CdTe, point defect Li_{Cd}
functional: DD-RSH-CAM
distance between Li and its nearest neighbor Te in the +1 charge state: 2.61 Å
Li off-site displacement, q = +1: 0.68 Å
distance between Li and its nearest neighbor Te in the -1 charge state: 2.70 Å
Li off-site displacement, q = -1: 0.07 Å